Simulation summary

orthorhombic SrHo₂CuO₅ (space group Pnma) by DFT-HSE06 (remark: 4f levels left out) → calculated band-gap energy 3.85 eV
tetragonal Sc₂MnCuC (space group P4/mmm) by DFT-r2SCAN → net magnetic moment μ 0.00 μB per atom
tetragonal TaCuGa (space group I4/mmm) by DFT-r2SCAN → E_form -0.17 eV/atom
monoclinic gallium bromide (GaBr₃) (space group P2₁/c) by r2SCAN+rVV10 → m_e* along c 0.53 m_0, electron effective mass along [010] 0.54 m_0, conduction-band effective mass along the bc-plane normal 0.60 m_0
CsRbIn2Cl4 (space group P2/m) by r2SCAN+rVV10 → absolute value of eQV_zz/h at the rubidium nucleus 3.76 MHz, highest nuclear quadrupole resonance frequency of rubidium 2.03 MHz
trigonal Cs₃TlZn₂Br₈ (space group P-3m1) by r2SCAN+rVV10 → m_h* (ab plane) 2.3 m_0, c-axis hole effective mass 6.3 m_0
C12H8Cl2MnN4 (space group P21/c) by DFT-HSE06 → calculated band-gap energy 3.21 eV
triclinic Co₂As₂O₅ (space group P-1) by r2SCAN+U → magnetic polarization J 0.29 T
triclinic C₁₃H₁₅NO₄ (space group P-1) by r2SCAN+rVV10 → N 2p orbital occupancy per atom 3.2, mean energy of the filled nitrogen 2p states measured from the valence band edge -3.59 eV
tetragonal La₂Ir₃PtSb₄ (space group P-4m2) by DFT-r2SCAN → La 5d contribution to N(E_F) in states per eV per La atom 0.72, La 4f contribution to N(E_F) in states per eV per La atom 0.13, Ir 5d contribution to N(E_F) in states per eV per Ir atom 0.59, Pt 5d contribution to N(E_F) in states per eV per Pt atom 0.41, Sb 5s contribution to N(E_F) in states per eV per Sb atom 0.051, Sb 5p contribution to N(E_F) in states per eV per Sb atom 0.31
CaMg8Ga4 (space group I4/mmm) by DFT-r2SCAN → free-carrier plasma frequency 5.74 eV, Fermi-surface rms average of v_F 8.52 ×10⁵ m/s, resistivity–mean free path product (ρλ) 14.0 ×10⁻¹⁶ Ω m², minimum unscreened plasma frequency 4.70 eV, maximum plasma frequency 7.40 eV, ρ × λ (best axis) 9.82 ×10⁻¹⁶ Ω m²
monoclinic C₅H₄Cl₂Cu₃N₃ (space group P2₁/m) by r2SCAN+SOC → magnitude of the valence-band spin splitting 0.00 meV, spin-splitting parameter α of the valence band 0.00 eV Å, spin-splitting energy ΔE (CB) 0.00 meV, spin-splitting coefficient α_CB 0.00 eV Å